Calculated properties

Q: What does LAK on r²SCAN geometries give for an O atom (bonded to 2 In and 2 Ga at 1.88 to 2.55 Å) in amorphous InGaZnO4 generated with a cooling rate of 270 K/ps (pristine, quenched model 3) (remark: such values missed their lab check; a learned potential made the glass)?
A: The nuclear quadrupole coupling constant C_Q of ¹⁷O is 3.13 MHz.